Calculated properties

| Compound | Case | Method | Remark | Result |
|---|---|---|---|---|
| the gas-phase protolysis W((CH3)3CN)2(N(CH3)2)2 + CH3OH → W((CH3)3CN)2(N(CH3)2)(CH3O) + HN(CH3)2 | - | PW6B95-D3(BJ)//ωB97X-D3(BJ) | the same calculation in ωB97M-V missed its lab check on activation energies | singlet TS enthalpy relative to isolated reactants (T = 298 K) 6.5 kJ mol⁻¹ |
| the gas-phase silylation CuI + Si2Cl6 → Cu(SiCl3) + SiCl3I | - | r2SCAN-D4//ωB97X-D3(BJ) | not checked against measurements; the saddle lies below the separated products | singlet TS enthalpy relative to isolated reactants (T = 298 K) -39.2 kJ mol⁻¹ |
| the gas-phase protolysis AlH(C2H5)2 + H2 → AlH2(C2H5) + C2H6 | - | CCSD(T)//ωB97X-D3(BJ) | the same calculation in ωB97M-V missed its lab check on activation energies | singlet TS enthalpy relative to isolated reactants (T = 298 K) 106.6 kJ mol⁻¹ |
| gas-phase protolysis Rh(CH2CHCH2)3 + CH3C(O)OH → Rh(CH2CHCH2)2(CH3C(O)O) + CH3CHCH2 | - | ωB97M-V//ωB97X-D3(BJ) | this method missed its lab check on activation energies; part of the path wasn't followed, so the barrier may be higher | singlet TS enthalpy relative to isolated reactants (T = 298 K) 50.9 kJ mol⁻¹ |
| protonolysis reaction MoF₅ + HN(CH₃)₂ → Mo(N(CH₃)₂)F₄ + HF in the gas phase | - | PW6B95-D3(BJ)//ωB97X-D3(BJ) | the same calculation in ωB97M-V missed its lab check on activation energies | ΔH‡ (298 K, doublet path, vs. separated reactants) -13.6 kJ mol⁻¹ |
| homogeneous gas-phase protolytic reaction between WCl₅F and HF producing WCl₄F₂ and HCl | - | PBE0-D3(BJ)//ωB97X-D3(BJ) | the same calculation in ωB97M-V missed its lab check on activation energies | singlet TS enthalpy relative to isolated reactants (T = 298 K) 74.6 kJ mol⁻¹ |
| gas-phase Rh(hfac)(CO)₂ + CH₄ oxidative addition yielding RhH(hfac)(CH₃)(CO)₂ | hfac: hexafluoroacetylacetonate | PBE0-D3(BJ)//ωB97X-D3(BJ) | the same calculation in ωB97M-V missed its lab check on activation energies | singlet TS enthalpy relative to isolated reactants (T = 298 K) 155.9 kJ mol⁻¹ |
| gas-phase ligand-exchange reaction SiBr₄ + SiCl₄ → SiBr₃Cl + SiBrCl₃ | - | PW6B95-D3(BJ)//ωB97X-D3(BJ) | not checked against measurements | singlet TS enthalpy relative to isolated reactants (T = 298 K) 199.9 kJ mol⁻¹ |
| protonolysis of Si(CH₃)₃(N(CH₃)₂) by HBr in the gas phase, yielding SiBr(CH₃)₂(N(CH₃)₂) and CH₄ | - | PW6B95-D3(BJ)//ωB97X-D3(BJ) | the same calculation in ωB97M-V missed its lab check on activation energies | singlet TS enthalpy relative to isolated reactants (T = 298 K) 102.2 kJ mol⁻¹ |
| homogeneous gas-phase protolytic reaction between Hf(CH₃O)₃I and HI producing Hf(CH₃O)₂I₂ and CH₃OH | - | PW6B95-D3(BJ)//ωB97X-D3(BJ) | the same calculation in ωB97M-V missed its lab check on activation energies | singlet TS enthalpy relative to isolated reactants (T = 298 K) -2.2 kJ mol⁻¹ |
| gas-phase abstraction Mo((CH3)3CN)2Cl2 + H → Mo(CH3C(CH2)(CH3)N)((CH3)3CN)Cl2 + H2 | - | r2SCAN-D4//ωB97X-D3(BJ) | the same calculation in ωB97M-V missed its lab check on activation energies | ΔH‡ (298 K, doublet path, vs. separated reactants) 11.3 kJ mol⁻¹ |
| homogeneous gas-phase protolytic reaction between AlFI₂ and HI producing AlI₃ and HF | - | ωB97M-V//ωB97X-D3(BJ) | this method missed its lab check on activation energies; the saddle lies below the separated products | singlet TS enthalpy relative to isolated reactants (T = 298 K) 5.4 kJ mol⁻¹ |
| Nb(N(CH₃)₂)5 + N₂H₄ → Nb(N(CH₃)₂)4(NH₂NH) + HN(CH₃)₂ (gas phase) | - | ωB97M-V//ωB97X-D3(BJ) | this method missed its lab check on activation energies | singlet TS enthalpy relative to isolated reactants (T = 298 K) 28.2 kJ mol⁻¹ |
| homogeneous gas-phase protolytic reaction between RuCl₄ and HCOOH producing Ru(HCOO)Cl₃ and HCl | - | PBE0-D3(BJ)//ωB97X-D3(BJ) | the same calculation in ωB97M-V missed its lab check on activation energies; the saddle lies below the separated products; a ground state's spin is unsure | activation enthalpy at 298 K relative to the separated reactants on the triplet surface 12.9 kJ mol⁻¹ |
| gas-phase abstraction Mo((CH3)3CN)2Cl2 + CH3 → Mo(CH3C(CH2)(CH3)N)((CH3)3CN)Cl2 + CH4 | - | PBE0-D3(BJ)//ωB97X-D3(BJ) | the same calculation in ωB97M-V missed its lab check on activation energies | ΔH‡ (298 K, doublet path, vs. separated reactants) 36.2 kJ mol⁻¹ |
| gas-phase abstraction Rh(EtCp)(cod) + OH → Rh(cyclo[C(CH2CH2)CHCHCHCH])(cod) + H2O | cod: 1,5-cyclooctadiene | r2SCAN-D4//ωB97X-D3(BJ) | the same calculation in ωB97M-V missed its lab check on activation energies | ΔH‡ (298 K, doublet path, vs. separated reactants) -25.9 kJ mol⁻¹ |
| reaction Al(CH₃)₂Cl(g) + Si₂Cl₆(g) → Al(SiCl₃)(CH₃)₂(g) + SiCl₄(g) | - | r2SCAN-D4//ωB97X-D3(BJ) | not checked against measurements | singlet TS enthalpy relative to isolated reactants (T = 298 K) 139.3 kJ mol⁻¹ |
| gas-phase ligand-exchange reaction SiHCl(CH₃)₂ + AlH₃ → SiH₂ClCH₃ + AlH₂(CH₃) | - | PW6B95-D3(BJ)//ωB97X-D3(BJ) | not checked against measurements | singlet TS enthalpy relative to isolated reactants (T = 298 K) 68.5 kJ mol⁻¹ |
| gas-phase ligand-exchange reaction TiH₃I + SiH₄ → TiH₄ + SiH₃I | - | PW6B95-D3(BJ)//ωB97X-D3(BJ) | not checked against measurements; the saddle lies below the separated products | singlet TS enthalpy relative to isolated reactants (T = 298 K) 63.4 kJ mol⁻¹ |
| gas-phase ligand-exchange reaction GeCl₄ + SiF₄ → GeCl₃F + SiClF₃ | - | ωB97M-V//ωB97X-D3(BJ) | not checked against measurements | singlet TS enthalpy relative to isolated reactants (T = 298 K) 162.8 kJ mol⁻¹ |
| gas-phase ligand-exchange reaction SiF₃CH₃ + Al(CH₃)₃ → SiF₂(CH₃)₂ + Al(CH₃)₂F | - | PW6B95-D3(BJ)//ωB97X-D3(BJ) | not checked against measurements | singlet TS enthalpy relative to isolated reactants (T = 298 K) 41.6 kJ mol⁻¹ |
| gas-phase ligand exchange Pt(CH3)2(cod) + SiH3N(CH3)2 → Pt(N(CH3)2)(CH3)(cod) + SiH3CH3 | cod: 1,5-cyclooctadiene | r2SCAN-D4//ωB97X-D3(BJ) | not checked against measurements | singlet TS enthalpy relative to isolated reactants (T = 298 K) 148.6 kJ mol⁻¹ |
| homogeneous gas-phase protolytic reaction between Ta(CH₃)₃Cl₂ and HCOOH producing Ta(HCOO)(CH₃)₂Cl₂ and CH₄ | - | ωB97M-V//ωB97X-D3(BJ) | this method missed its lab check on activation energies | singlet TS enthalpy relative to isolated reactants (T = 298 K) 3.6 kJ mol⁻¹ |
| vapor-phase oxidative addition (OA) step Mo(CH₂CHCHCH₂)₂ + CH₃CH₂I → Mo(CH₂CHCHCH₂)₂(C₂H₅)I | - | r2SCAN-D4//ωB97X-D3(BJ) | the same calculation in ωB97M-V missed its lab check on activation energies; backside and radical paths weren't searched | singlet TS enthalpy relative to isolated reactants (T = 298 K) 18.2 kJ mol⁻¹ |
| homogeneous gas-phase protolytic reaction between SiHCl₃ and PH₃ producing PH₂SiHCl₂ and HCl | - | PW6B95-D3(BJ)//ωB97X-D3(BJ) | the same calculation in ωB97M-V missed its lab check on activation energies | singlet TS enthalpy relative to isolated reactants (T = 298 K) 156.4 kJ mol⁻¹ |
| homogeneous gas-phase protolytic reaction between ReCl₅ and HI producing ReCl₄I and HCl | - | PBE0-D3(BJ)//ωB97X-D3(BJ) (ωB97X-V for some structures) | the same calculation in ωB97M-V missed its lab check on activation energies; strong spin-orbit coupling is left out | activation enthalpy at 298 K relative to the separated reactants on the triplet surface 4.6 kJ mol⁻¹ |
| homogeneous gas-phase protolytic reaction between SiF₃OCH₃ and CH₃OH producing SiF₂(OCH₃)₂ and HF | - | ωB97M-V//ωB97X-D3(BJ) | this method missed its lab check on activation energies | singlet TS enthalpy relative to isolated reactants (T = 298 K) 73.9 kJ mol⁻¹ |
| the gas-phase ligand exchange InCl3 + SiH2I2 → InCl2I + SiH2ClI | - | r2SCAN-D4//ωB97X-D3(BJ) | not checked against measurements | singlet TS enthalpy relative to isolated reactants (T = 298 K) 16.9 kJ mol⁻¹ |
| the gas-phase protolysis TaHI4 + H2 → TaH2I3 + HI | - | PW6B95-D3(BJ)//ωB97X-D3(BJ) | the same calculation in ωB97M-V missed its lab check on activation energies; the saddle lies below the separated products | singlet TS enthalpy relative to isolated reactants (T = 298 K) 125.8 kJ mol⁻¹ |
| homogeneous gas-phase protolytic reaction between TaCl₄I and HI producing TaCl₃I₂ and HCl | - | ωB97M-V//ωB97X-D3(BJ) | this method missed its lab check on activation energies | singlet TS enthalpy relative to isolated reactants (T = 298 K) 32.4 kJ mol⁻¹ |
| gas-phase protolysis Cu(acac)2 + HN(CH3)2 → Cu(N(CH3)2)(acac) + Hacac | Hacac: acetylacetone (enol), acac: acetylacetonate | PBE0-D3(BJ)//ωB97X-D3(BJ) | the same calculation in ωB97M-V missed its lab check on activation energies; the saddle lies below the separated products | ΔH‡ (298 K, doublet path, vs. separated reactants) 69.2 kJ mol⁻¹ |
| gas-phase oxidative addition WCp2 + GeH4 → WH(GeH3)Cp2 | - | PBE0-D3(BJ)//ωB97X-D3(BJ) | the same calculation in ωB97M-V missed its lab check on activation energies; strong spin-orbit coupling is left out | activation enthalpy at 298 K relative to the separated reactants on the triplet surface 35.8 kJ mol⁻¹ |